{"compound": "B2 RuAl", "system": "3 GPa", "method": "DFT-PBE", "density of states within about 0.2 eV of the Fermi level [states/eV per atom]": 0.795, "mean Fermi velocity [10⁵ m/s]": 5.554}
{"compound": "PtSTe", "system": "sheet", "method": "DFT (LDA)", "density of states within about 0.2 eV of the Fermi level [states/eV per atom]": 1.143}
{"compound": "Mn3CuAs2", "space_group": "P4mm", "system": "+3.6% uniaxial strain along [110], other dimensions held", "method": "DFT-PBEsol", "density of states within about 0.2 eV of the Fermi level [states/eV per atom]": 0.651, "spin polarisation near the Fermi level [%]": -46.90, "largest spin moment on one atom [μB]": 3.196, "energy relative to the unstrained cell [meV/atom]": 10.82, "uniaxial stress, positive in tension [GPa]": 7.087}
{"compound": "Zn3Sb2", "space_group": "Pn-3m", "system": "4.5 GPa", "method": "SCAN", "remark": "doubtful", "density of states within about 0.2 eV of the Fermi level [states/eV per atom]": 0.245}
{"compound": "ZrTi", "space_group": "Pm-3m", "system": "5 GPa", "method": "DFT (LDA)", "density of states within about 0.2 eV of the Fermi level [states/eV per atom]": 1.975, "mean Fermi velocity [10⁵ m/s]": 3.302}
{"compound": "Mn2AuAl", "space_group": "Pmmm", "method": "WC", "density of states within about 0.2 eV of the Fermi level [states/eV per atom]": 0.802, "mean Fermi velocity [10⁵ m/s]": 3.115, "spin polarisation near the Fermi level [%]": -42.80, "largest spin moment on one atom [μB]": 2.805}
{"compound": "V2SSe3", "space_group": "P3m1", "method": "vdW-DF-cx", "density of states within about 0.2 eV of the Fermi level [states/eV per atom]": 0.488, "spin polarisation near the Fermi level [%]": -25.45, "largest spin moment on one atom [μB]": 0.786}
{"compound": "ScTaC2", "space_group": "R-3m", "system": "(0001)-plane biaxial strain: +0.8%", "method": "DFT-PBE", "density of states within about 0.2 eV of the Fermi level [states/eV per atom]": 0.148, "energy relative to the unstrained cell [meV/atom]": 2.113, "mean in-plane stress, positive in tension [GPa]": 4.082}
{"compound": "SbTe4", "space_group": "P4/mcc", "method": "DFT-PBEsol", "remark": "doubtful", "density of states within about 0.2 eV of the Fermi level [states/eV per atom]": 0.349}
{"compound": "HfNi6Al", "space_group": "P4/mmm", "method": "DFT-PBE", "remark": "doubtful", "density of states within about 0.2 eV of the Fermi level [states/eV per atom]": 0.621}
{"compound": "NbN", "space_group": "Fm-3m", "method": "DFT-PBE", "density of states within about 0.2 eV of the Fermi level [states/eV per atom]": 0.527, "mean Fermi velocity [10⁵ m/s]": 7.833}
{"compound": "HfZrSe2Te2", "system": "sheet, -1.5% biaxial strain in its plane", "method": "DFT-PBE", "density of states within about 0.2 eV of the Fermi level [states/eV per atom]": 0.253, "energy relative to the unstrained cell [meV/atom]": 4.553, "mean in-plane stress, positive in tension [N/m]": -1.059}
{"compound": "TaRu2Al", "space_group": "P4/mmm", "system": "strained +1.8% in shear between [100] and [001]", "method": "vdW-DF-C09", "density of states within about 0.2 eV of the Fermi level [states/eV per atom]": 0.232, "mean Fermi velocity [10⁵ m/s]": 4.649, "energy relative to the unstrained cell [meV/atom]": 1.736, "shear stress [GPa]": 2.081}
{"compound": "FeB-type TiSi", "space_group": "Pnma", "system": "+3.6% shear strain between [100] and [010]", "method": "DFT-PBEsol", "density of states within about 0.2 eV of the Fermi level [states/eV per atom]": 0.318}
{"compound": "Cd4As2Se", "space_group": "P-6m2", "method": "rVV10", "density of states within about 0.2 eV of the Fermi level [states/eV per atom]": 0.096}
{"compound": "CaNi2", "space_group": "Fd-3m", "system": "fixed CaPd2 cell", "method": "DFT (LDA)", "density of states within about 0.2 eV of the Fermi level [states/eV per atom]": 1.108, "spin polarisation near the Fermi level [%]": -12.09, "largest spin moment on one atom [μB]": 0.130}
{"compound": "PdAuSn8", "space_group": "C222", "system": "+2% biaxial strain in the (001) plane", "method": "DFT (r2SCAN)", "density of states within about 0.2 eV of the Fermi level [states/eV per atom]": 0.417, "mean in-plane stress, positive in tension [GPa]": 1.738}
{"compound": "PtNiSi", "space_group": "F-43m", "method": "LAK", "density of states within about 0.2 eV of the Fermi level [states/eV per atom]": 0.521, "mean Fermi velocity [10⁵ m/s]": 5.526}
{"compound": "hexagonal close-packed Ir", "method": "WC", "density of states within about 0.2 eV of the Fermi level [states/eV per atom]": 1.206, "mean Fermi velocity [10⁵ m/s]": 5.199}
{"compound": "Sr2IrO4", "space_group": "I4/mmm", "method": "DFT-PBE", "density of states within about 0.2 eV of the Fermi level [states/eV per atom]": 0.546}
{"compound": "TiHfCN", "space_group": "P4/mmm", "system": "-1.6% [001] uniaxial strain", "method": "DFT (r2SCAN)", "density of states within about 0.2 eV of the Fermi level [states/eV per atom]": 0.289, "mean Fermi velocity [10⁵ m/s]": 6.797, "energy relative to the unstrained cell [meV/atom]": 5.255, "uniaxial stress, positive in tension [GPa]": -9.935}
{"compound": "B2 ScRu", "space_group": "Pm-3m", "system": "4 GPa", "method": "WC", "density of states within about 0.2 eV of the Fermi level [states/eV per atom]": 0.853, "mean Fermi velocity [10⁵ m/s]": 5.511}
{"compound": "HfTiSi4", "space_group": "Amm2", "method": "DFT-PBEsol", "density of states within about 0.2 eV of the Fermi level [states/eV per atom]": 0.232}
{"compound": "NiRu2Co", "space_group": "P-6m2", "system": "on the lattice of MoRu2Co", "method": "DFT-PBEsol", "density of states within about 0.2 eV of the Fermi level [states/eV per atom]": 1.202, "mean Fermi velocity [10⁵ m/s]": 3.113, "spin polarisation near the Fermi level [%]": 12.63, "largest spin moment on one atom [μB]": 1.221, "Drude plasma energy (mean over directions) [eV]": 5.669, "Drude plasma energy (in the basal plane) [eV]": 6.375}
{"compound": "O3-NaTiO2", "space_group": "R-3m", "system": "on the lattice of CuTiO2", "method": "DFT-PBEsol", "density of states within about 0.2 eV of the Fermi level [states/eV per atom]": 0.664, "mean Fermi velocity [10⁵ m/s]": 2.292}
{"compound": "beta-tin Ge", "space_group": "I41/amd", "method": "MS2", "density of states within about 0.2 eV of the Fermi level [states/eV per atom]": 0.381, "mean Fermi velocity [10⁵ m/s]": 13.86}
{"compound": "Au3Cu2Ag3", "space_group": "P-4m2", "method": "DFT (LDA)", "remark": "doubtful: the k-mesh, or the interpolation on it, may be too coarse", "density of states within about 0.2 eV of the Fermi level [states/eV per atom]": 0.326}
{"compound": "Fe4Co3Ni", "space_group": "Pmm2", "system": "(010)-plane biaxial strain: -2%", "method": "DFT-PBEsol", "remark": "doubtful", "density of states within about 0.2 eV of the Fermi level [states/eV per atom]": 1.441, "spin polarisation near the Fermi level [%]": 27.42, "largest spin moment on one atom [μB]": 2.112, "energy relative to the unstrained cell [meV/atom]": -2.234, "mean in-plane stress, positive in tension [GPa]": -6.579}
{"compound": "ZrTiS2Se2", "space_group": "Pm", "system": "+2.4% biaxial strain in the (100) plane", "method": "PBE+D3(BJ)", "remark": "doubtful", "density of states within about 0.2 eV of the Fermi level [states/eV per atom]": 0.091}
{"compound": "NbReS4", "space_group": "P-6m2", "method": "DFT (r2SCAN)", "density of states within about 0.2 eV of the Fermi level [states/eV per atom]": 0.534, "spin polarisation near the Fermi level [%]": 21.94, "largest spin moment on one atom [μB]": 0.489}
{"compound": "HfZrN2", "space_group": "P-6m2", "method": "DFT (LDA)", "density of states within about 0.2 eV of the Fermi level [states/eV per atom]": 0.274, "mean Fermi velocity [10⁵ m/s]": 5.926}
{"compound": "PdNiTe4", "space_group": "P2/m", "system": "strained +2.25% in shear between [010] and [100]", "method": "DFT (LDA)", "density of states within about 0.2 eV of the Fermi level [states/eV per atom]": 0.485}